DFT results

| formula | symmetry | theory | result |
|---|---|---|---|
| cubic rhenium(VI) oxide | - | DFT-PBE | average vF 8.686 10⁵ m/s |
| ScInSi2O7 | C2 | DFT (LDA) | volume per atom 11.5 Å³ per atom |